PBEsol on r2SCAN+rVV10 geometries gives a vacuum-separated HfO2 (-111) slab containing 6 cation layers and constructed from the monoclinic structure (space group P21/c) (Hf-site Sm doping in the outermost metal layer, 2 Sm and 1 vacant O site per 44 Å² of film, uncapped) (remark: not checked against measurements) a solution energy (taking up bixbyite Sm2O3 and giving off monoclinic HfO2) of -0.458 eV per Sm and a doping-induced shift of the dopant-side vacuum level relative to the far-side vacuum level of -1.25 eV.